## WGeSi (Cmcm, No. 63), (010)-oriented surface, film 12.1 angstroms in thickness
r2SCAN results
work function: 4.39 eV

## CuAsS, (001) film, about 11 Å thick, with Ag for the outermost As
PBEsol results
work function: 4.51 eV

## strontium disilicide (SrSi2), (001)-oriented film, thickness ~8 Å, Ge replacing the outermost Si atoms
AM05 results
work function: 3.26 eV

## AgZn2 (P63/mmc, No. 194), (10-10)-oriented surface, film 13.1 angstroms in thickness
PBEsol results
work function: 4.42 eV

## HfSeTe (P3m1), sheet, 1 layer
r²SCAN+rVV10 results
work function: 4.80 eV

## MnNiCl2I2 (Cm, No. 8), free-standing 2D crystal, 2-layer-thick film
rev-vdW-DF2 results
remark: doubtful
work function: 5.20 eV

## ordered Ta0.5Nb0.5N (Imm2, No. 44), (100)-oriented surface, film 8.7 angstroms in thickness
optB88-vdW results
work function: 5.04 eV

## Pd2GaSb, (100)-oriented film, film thickness ~7 Å, plane indexed on the ordered lattice
PBE results
work function: 4.54 eV